We ran ωB97M-V//ωB97X-D3(BJ) on gaseous CrO2Me2 (name: dimethyldioxochromium) and found that its Cr 3d share of the extra electron's orbital in the relaxed anion is 74 %, its O 2p share of the extra electron's orbital in the relaxed anion is 15 %, its share of the extra electron's orbital in the relaxed anion that lies outside the free atoms' occupied shells is 5 % and its root-mean-square radius of the extra electron's orbital in the relaxed anion is 1.2 Å.

When gaseous CrOF (name: fluorooxochromium) is calculated with ωB97M-V//ωB97X-D3(BJ), the Cr 3d share of the extra electron's orbital in the relaxed anion is 46 %, the O 2p share of the extra electron's orbital in the relaxed anion is 42 %, the share of the extra electron's orbital in the relaxed anion that lies outside the free atoms' occupied shells is 9 % and the root-mean-square radius of the extra electron's orbital in the relaxed anion is 1.4 Å.